First-principles data

Sr5Ti5O13 in P4/m was studied in DFT (r2SCAN), where its density ρ equals 4.94 g/cc, its formation energy with respect to competing phases equals 48 meV/atom, its cohesive energy per atom equals 6.25 eV atom⁻¹ and its N(EF) equals 0.16 per eV per atom. Within DFT (r2SCAN), Ga6Au3Ca2 in P-62m, No. 189 is found to have a density ρ of 8.18 g/cc, a formation energy with respect to competing phases of 10 meV/atom, a cohesive energy per atom of 3.39 eV atom⁻¹ and a N(EF) of 0.32 per eV per atom. Within r2SCAN+rVV10, monoclinic Na3YCl6 in P21/c is found to have a density ρ of 2.55 g/cc, a formation energy with respect to competing phases of 5 meV/atom and a cohesive energy per atom of 3.92 eV atom⁻¹. Zn2Ir3Si in P-3m1, No. 164 was studied in DFT (r2SCAN), where its density ρ equals 15.43 g/cc, its formation energy with respect to competing phases equals 10 meV/atom, its cohesive energy per atom equals 5.28 eV atom⁻¹ and its N(EF) equals 0.17 per eV per atom. rock-salt CrN in Fm-3m was studied in DFT (r2SCAN), where its density ρ equals 6.17 g/cc, its formation energy with respect to competing phases equals -318 meV/atom and its cohesive energy per atom equals 5.00 eV atom⁻¹. Measurements on it find a density of 6.14 g/cm³ (cubic, theoretical density) and a cohesive energy of 5.14 eV per atom (NaCl type). ReTaHf in P4/nmm, No. 129 was studied in DFT (r2SCAN), where its density ρ equals 16.80 g/cc, its cohesive energy per atom equals 7.60 eV atom⁻¹ and its N(EF) equals 0.33 per eV per atom. Within r2SCAN+rVV10, NaLi2BP2O8 in P-1 is found to have a density ρ of 2.73 g/cc, a formation energy with respect to competing phases of -8 meV/atom and a cohesive energy per atom of 5.46 eV atom⁻¹. As measured, it has a density of 2.684 g/cm³ (triclinic, single crystal, from X-ray cell). Within r2SCAN+rVV10, Na2InCl5 in Cmcm is found to have a density ρ of 2.53 g/cc, a formation energy with respect to competing phases of 55 meV/atom and a cohesive energy per atom of 3.19 eV atom⁻¹. Within DFT (r2SCAN), HfSrP2 in R-3m, No. 166 is found to have a density ρ of 6.00 g/cc, a formation energy with respect to competing phases of -55 meV/atom, a cohesive energy per atom of 5.16 eV atom⁻¹ and a N(EF) of 0.09 per eV per atom. IrSrBa2 in Immm, No. 71 was studied in DFT (r2SCAN), where its density ρ equals 4.91 g/cc, its formation energy with respect to competing phases equals 17 meV/atom, its cohesive energy per atom equals 3.46 eV atom⁻¹ and its N(EF) equals 0.65 per eV per atom. Sn3ZnSr2 in P6_3/mmc, No. 194 was studied in DFT (r2SCAN), where its density ρ equals 5.42 g/cc, its formation energy with respect to competing phases equals -4 meV/atom, its cohesive energy per atom equals 3.09 eV atom⁻¹ and its N(EF) equals 0.07 per eV per atom. CsCl-type MnV was studied in DFT (r2SCAN), where its density ρ equals 6.68 g/cc, its formation energy with respect to competing phases equals -57 meV/atom, its cohesive energy per atom equals 4.17 eV atom⁻¹ and its N(EF) equals 0.62 per eV per atom.